formula & symmetry & functional & electron effective mass [m_e] \\
\hline
monoclinic magnesium zinc oxide Mg3Zn2O5 & C2/m, #12 & PBEsol & 0.28 \\